We ran RPBE//r²SCAN+rVV10 on the reaction Ge2H6(g) → GeH3* + GeH3* (dissociative adsorption; GeH3 goes to the Sn atom and GeH3 to the Ge atom) at the two atoms of one dimer (bare Ge and bare Sn) on otherwise H-covered Ge(001)-2×1 (2.56 nm² cell) (remark: not checked against measurements) and found that its adsorption energy before reaction (negative if bound) is 0.26 eV and its energy change from the separated reactants to the product, at the best site located is -0.97 eV. We ran harmonic transition-state theory on optB88-vdW//rev-vdW-DF2 on the O-transfer step from adsorbed HCHO to the Mo(111) surface, HCHO* → CH2* + O* (remark: the same calculation in rev-vdW-DF2 missed its lab check on barriers) and found that its log10 of the rate constant of the forward reaction in s⁻¹ at 200 °C is 7.8, its log10 of the rate constant of the forward reaction in s⁻¹ at 300 °C is 8.7, its log10 of the rate constant of the forward reaction in s⁻¹ at 400 °C is 9.4, its log10 of the backward rate constant in site⁻¹ s⁻¹ at 300 °C and unit coverages is -0.6 and its log10 of the reaction probability per incident gas molecule at 300 °C is 0.0. When off-center H on the Rh site in orthorhombic RhSi (space group #62) is calculated with PBEsol + defect scattering theory (remark: not checked against measurements; only the initial slope, as a whole at.% may add far less), the orientationally averaged specific residual resistivity (dilute limit) is 152 μΩ cm per at.%. When N on O's site in amorphous InGaZnO4 of low density (5.24 g/cm³) is calculated with HSE (remark: a learned potential made the glass; not checked against measurements, and a related check on crystals missed), the intersite standard deviation of the energy change on filling the oxygen vacancy (per ½N2 consumed, vacant site charge 0, filled site charge -1, ε_F at the CBM) is 0.55 eV and the intersite standard deviation of the energy change on filling the oxygen vacancy (per ½N2 consumed, vacant site charge +2, filled site charge -1, ε_F at the CBM) is 0.57 eV. We ran HSE on a substitutional C impurity at the Li site in ferroelectric LiTaO3 (remark: this charge state isn't settled) and found that its shortest C–O bond length, q = +3 is 1.29 angstrom, its distance of the C atom from the lattice site, charge +3 is 0.61 angstrom, its shortest C–O bond length, q = +1 is 1.16 angstrom and its distance of the C atom from the lattice site, charge +1 is 0.57 angstrom. When Ge_Al at the (110) APB in cubic NiAl (space group #221) (1/2[1-11] shift, after a sideways translation away from the ideal geometry) is calculated with PBEsol on r²SCAN geometries (remark: not checked against measurements), the segregation energy at the site closest to the fault plane (negative = bound) is -0.299 eV. We ran HSE06 on r²SCAN geometries on the metal atom (of those within 4 Å) whose 1s level changes most at an O vacancy (charge +2) in amorphous InGaZnO_x (In/Ga/Zn molar ratio 2/1/1) (remark: such values missed their lab check; a learned potential made the glass; some sites include a lasting rearrangement of the glass) and found that its mean abs(C_Q) of ⁷¹Ga for 4 sites with Ga as that atom is 27.8 MHz, its lowest gallium-71 quadrupolar coupling magnitude C_Q across 4 sites where the atom is gallium is 12.6 MHz, its maximum absolute ⁷¹Ga quadrupolar coupling constant C_Q among 4 sites where that atom is Ga is 40.7 MHz and its std. dev. (1σ) of abs(C_Q) for ⁷¹Ga over 4 sites where the atom is Ga is 14.4 MHz. When a Co substitutional in diamond cubic Si (space group #227) (charge 0, spin 1/2, about C3v symmetry, nucleus: Si with 1 Co at 2.31 Å and 3 Si at 2.35 Å, 2.31 Å from the atom with the most spin) is calculated with PBEsol on HSE06 geometries (remark: not fully relaxed; another electronic state than HSE06's; may be spin-contaminated; the isotropic part lacks core polarization), the isotropic ²⁹Si hyperfine parameter A_iso is -57.6 MHz and the axial component b of the ²⁹Si hyperfine tensor (A∥ = a + 2b) is -16.0 MHz.